When Cu5Co2 in I4/mmm is calculated with MACE-MPA-0 (machine-learned potential), the B0 is 141 GPa.
When a free-standing 2D crystal of PbAt2 in P6_3mc (4 ML) is calculated with LDA, the electron affinity χ is 4.40 eV.
When a neutral vacancy on the Fe sublattice in Ir2Fe in P2_1/m (24-atom host supercell) is calculated with HSE06, the near-Fermi-level density of states (DOS, window half-width ≈ 0.4 eV) is 0.594 states/eV per atom, the spin polarisation near the Fermi level is -1.59 %, the total magnetic moment per cell is 2.11 Bohr magnetons and the largest atomic spin magnetic moment is 3.504 Bohr magnetons.
When a neutral vacancy on the Pt sublattice in Pd2PtFe3 in Cmmm (36-atom host supercell, chemical potentials taken from the elemental phases) is calculated with optPBE-vdW (remark: doubtful: it includes the strain energy of another functional's geometry), the E_f is 1.89 eV.
When Al2Co3Mo in P4/mmm is calculated with EAM (force field) (remark: doubtful: it relaxed to a cell whose proportions differ from the given one's by over 8%), the second-order elastic constant C44 is 73.93 GPa, the Poisson's ratio (Hill) is 0.359, the longitudinal sound velocity vl (polycrystalline) is 4.971 km/s, the vt (polycrystal) is 2.328 km/s and the Debye temperature from elastic wave velocities is 325.1 K.
We ran HSE06 on TaCsSBr4 in C2 and found that its calculated lowest direct bandgap is 3.123 eV and its mh* (harmonic average over directions) is 1.462 m_e.
When the (100) PtFe8 surface in I4/mmm (4.3 Å thick film) is calculated with PBEsol+DMFT, the calculated energy band gap is 0.00 eV.
We ran PBEsol on Fe2PtB2 in P4/mbm and found that its vt (polycrystal) is 2.915 km/s and its Debye temperature from elastic wave velocities is 459.2 K.
We ran PBEsol on ScIrGa2 in P21/m and found that its near-Fermi-level density of states (DOS, window half-width ≈ 0.2 eV) is 0.586 states/eV per atom, its G_Hill is 34.73 GPa, its E_VRH is 95.75 GPa, its Poisson's ratio (Hill) is 0.378, its longitudinal sound velocity vl (polycrystalline) is 4.318 km/s and its vt (polycrystal) is 1.910 km/s.
We ran HSE06 on a neutral vacancy on the Ca sublattice in Cu3AuCa2Ge4 in P-4m2 (30-atom host supercell) and found that its near-Fermi-level density of states (DOS, window half-width ≈ 0.4 eV) is 0.358 states/eV per atom.
We ran rVV10 on Ga substituting for W (site 2 of 3) in W3TaSe6Te2 in Pmm2 (substitution level 1/6) and found that its a is 3.521 Å, its b lattice parameter is 13.20 Å, its unit-cell edge length c is 6.112 Å, its mean distance between the dopant and its 6 nearest neighbours is 2.682 Å and its ΔV_atom/V_atom is 2.471 %.
We ran r²SCAN on the (110) NiRu2Sc3 surface in P4/mmm (6.7 Å thick film) and found that its surface energy σ is 2.04 J/m2.
We ran r²SCAN on the (110) CdLi2Ge surface in Fm-3m (4.5 Å thick film) and found that its mean distance to the closest neighbouring atom is 2.789 Å, its slab thickness d between the centres of the outermost atoms is 3.015 Å and its shortest interatomic distance is 2.785 Å.
We ran r²SCAN on GaCrV2O6 in R3 and found that its largest atomic spin magnetic moment is 2.441 Bohr magnetons.
We ran r²SCAN+rVV10 on CoPdPt2Se6 in R-3 and found that its near-Fermi-level density of states (DOS, window half-width ≈ 0.4 eV) is 0.367 states/eV per atom and its ΔE_mix vs. R-3 CoPd3Se6 and R-3 CoPt3Se6 is -56.18 meV atom⁻¹.
When the (110) Fe4TaHf5 surface in P4/mmm (6.6 Å thick film) is calculated with HSE06 (remark: doubtful: it includes the strain energy of another functional's geometry), the surface energy σ is 1.93 J/m2.
We ran MACE-MPA-0 (machine-learned potential) on a neutral vacancy on the Nb sublattice in Al9Nb2Ti in Fmmm (36-atom host supercell, chemical potentials taken from the elemental phases) and found that its E_f is 2.70 eV.
We ran HSE06 on a (100) thin film of MoTa3 (slab thickness ca. 9 Å, Miller indices {110} in the underlying cubic lattice, V substitution at the outermost Mo positions) and found that its near-Fermi-level density of states (DOS, window half-width ≈ 0.2 eV) is 0.854 states/eV per atom.
We ran BEEF-vdW on Sb substituting for Fe (site 4 of 4) in Fe13Ge3 in Pm-3m (1 in 26) and found that its near-Fermi-level density of states (DOS, window half-width ≈ 0.4 eV) is 0.796 states/eV per atom, its spin polarisation near the Fermi level is -21.48 %, its total magnetic moment per cell is 52.29 Bohr magnetons and its largest atomic spin magnetic moment is 2.488 Bohr magnetons.
When the (11-20) AlMo2WN4 surface in P3m1 (7.4 Å thick film) is calculated with HSE06, the vacuum work function is 3.81 eV.
We ran PET-OMat-S (machine-learned potential) on Si substituting for Al in D0c AlPt3 (substitution level 1/8) and found that its substitution energy is 0.97 eV.
When the neutral He interstitial in V2O5 (vanadia) in Cc (28-atom host supercell) is calculated with r²SCAN (remark: doubtful: the cells may differ in a second way, such as a distortion that only some of them made, so their differences needn't come from the stated change), the max. displacement of host atoms is 0.422 Å.
When HgCd5S3Se3 in P3m1 is calculated with HSE06@PBE, the calculated width of the largest electronic gap close to EF is 1.188 eV and the calculated HOMO-LUMO gap is 1.188 eV.
We ran vdW-DF3-opt2 on the (010) surface of YWB4 in Pbam (17.4 Å film) (remark: doubtful: it includes the strain energy of another functional's geometry) and found that its surface energy σ is 2.91 J/m2.
We ran TASK on the (110) AgMgP surface in F-43m (4.3 Å thick film) and found that its calculated energy band gap is 1.45 eV.
When AuPtMg2Ba in I4mm is calculated with r²SCAN+D3(BJ)-ATM, the near-Fermi-level density of states (DOS, window half-width ≈ 0.4 eV) is 0.391 states/eV per atom.
We ran SevenNet-0 (machine-learned potential) on Ga5Ge in Cmmm and found that its atomic volume is 19.2 Å³/atom.
We ran HSE06 on S substituting for O in BiLa3O in R-3m (substitution level 1/9) and found that its substitution energy is 2.09 eV.
We ran PBEsol on tetragonal TiSnO3 and found that its lowest photon energy hν with α ≥ 10 μm⁻¹ is 2.383 eV, its spectral reflectance at 589 nm is 28.54 %, its index of refraction at 589 nm is 3.293, its 589 nm extinction coefficient is 0.055, its index of refraction at 193 nm is 2.544 and its 193 nm extinction coefficient is 2.164.
We ran HSE06 on the (001) surface of Ca2GeS4 in Fddd (3.8 Å film) and found that its E_vac − E_VBM is 6.59 eV.
When the (100) GaY2Si2 surface in Immm (8.0 Å thick film) is calculated with SCAN+rVV10, the vacuum work function is 3.65 eV.
When Ag3Pd4 in Immm is calculated with r²SCAN, the a is 2.796 Å, the b lattice parameter is 4.024 Å, the unit-cell edge length c is 19.71 Å, the theoretical density is 11.22 g/cm³, the mean distance to the closest neighbouring atom is 2.790 Å and the mean nearest-neighbour (NN) distance of silver for a coordination number of 12 is 2.821 Å.